Computed values

Calculations on Na5UTe5 (C2/m) with r2SCAN+rVV10 yield an electron effective mass of 3.50 mₑ. With r²SCAN, we obtain for double half-Heusler Ti<sub>2</sub>FeNiSb<sub>2</sub> an electron effective mass of 1.30 mₑ.